Calculated properties

Mg3ZrAg2 (No. 123) by DFT (r2SCAN) -> volume 19.6 Å³/atom
MnAlCr2Se6 (No. 146) by DFT (r2SCAN) -> band centre from the Fermi level (filled shells, Se 4p) -3.18 eV